DFT results

Task: estimate the vdW-DF-cx result for CaMgC3 [Pmn2_1, #31] (remark: doubtful: it includes the strain energy of another functional's geometry).
Answer: E_form 0.08 eV per atom

Task: estimate the r²SCAN+D3(BJ)-ATM result for ordered Zn0.75Cd0.25S [P-43m, #215].
Answer: E_form -0.97 eV per atom

Task: estimate the r2SCAN meta-GGA result for CuPtAl2 [Pmmm, #47].
Answer: E_form -0.63 eV per atom

Task: estimate the DFT (PBEsol) result for Mg2ZnCd2O5 [Imm2].
Answer: E_form -1.74 eV per atom

Task: estimate the PET-OMat-S (machine-learned potential) result for Pt7Au [Fm-3m].
Answer: E_form 0.02 eV per atom

Task: estimate the r2SCAN meta-GGA result for InGaS2Te [Cc].
Answer: E_form -0.69 eV per atom

Task: estimate the PET-OMAD-S (machine-learned potential) result for Mg3Zr [P4/mmm, #123].
Answer: E_form 0.04 eV per atom

Task: estimate the GAM result for La2NiRhGe6 [Amm2, #38].
Answer: E_form -0.50 eV per atom

Task: estimate the HSE06 hybrid DFT result for Hg3Be3Se4Te2 [P3m1, #156].
Answer: E_form -0.40 eV per atom

Q: What does DFT (PBEsol) give for SnGeSi3 [R3m]?
A: The E_form is 0.10 eV per atom.

Task: estimate the HSE06 hybrid DFT result for Ca3MgAsSe2Cl [Immm, #71].
Answer: E_form -1.79 eV per atom

Q: What does r²SCAN+D4 give for KAgCdSe2 [P2/c, #13] (remark: doubtful: it includes the strain energy of another functional's geometry)?
A: The E_form is -0.76 eV per atom.

Q: What does DFT (PBEsol) give for Pb2Hg2STe3 [R3m, #160]?
A: The E_form is -0.09 eV per atom.

Task: estimate the optB88-vdW result for Mg4TaNbN6 [C2, #5].
Answer: E_form -1.30 eV per atom

Task: estimate the SevenNet-0 (machine-learned potential) result for LaIr2B2N [I4/mmm].
Answer: E_form -0.87 eV per atom

Task: estimate the MS-PBEl result for MgYSc2O [P4/mmm].
Answer: E_form -1.18 eV per atom

Task: estimate the HSE06 hybrid DFT result for V6GeSi [Pm-3] (remark: doubtful: it includes the strain energy of another functional's geometry).
Answer: E_form -0.49 eV per atom

Q: What does HSE06 hybrid DFT give for SrAu2GeS2Se2 [C2, #5]?
A: The E_form is -0.76 eV per atom.

Q: What does DFT (PBEsol) give for Zr2TiNbN4 [P3m1, #156]?
A: The E_form is -1.68 eV per atom.

Task: estimate the DFT (PBEsol) result for CoCuSn4 [P4/mmm, #123].
Answer: E_form -0.07 eV per atom

Task: estimate the vdW-DF-cx result for Sr2PdPt [R3m, #160].
Answer: E_form -0.53 eV per atom

Q: What does optB88-vdW give for Rh2IrAl3 [P4/mmm]?
A: The E_form is -1.04 eV per atom.

Task: estimate the DFT (PBEsol) result for CuSiSbS [R3m, #160].
Answer: E_form -0.16 eV per atom

Q: What does r2SCAN meta-GGA give for LiLuOS [P4/nmm]?
A: The E_form is -2.67 eV per atom.

Q: What does DFT-LDA give for YInCO [P6_3mc, #186]?
A: The E_form is -1.25 eV per atom.

Task: estimate the rev-vdW-DF2 result for TaNbSi2As2 [P4mm].
Answer: E_form -0.53 eV per atom

Q: What does revTPSS give for Sn2Si3C4Ge [I-4m2, #119] (remark: doubtful: it includes the strain energy of another functional's geometry)?
A: The E_form is 0.36 eV per atom.

Task: estimate the N12 result for Ag2ZnZrTe4 [I-4, #82].
Answer: E_form -0.28 eV per atom

Q: What does SevenNet-0 (machine-learned potential) give for Zr2O [P-31m]?
A: The E_form is -1.76 eV per atom.

Q: What does SCAN give for Pt3MoSe2Te6 [P3m1, #156] (remark: doubtful: it includes the strain energy of another functional's geometry)?
A: The E_form is -0.15 eV per atom.

Task: estimate the SCAN result for CaZnGeH [P4/nmm] (remark: doubtful: it includes the strain energy of another functional's geometry).
Answer: E_form -0.46 eV per atom

Task: estimate the WC result for chalcopyrite magnesium silicon arsenide.
Answer: E_form -0.30 eV per atom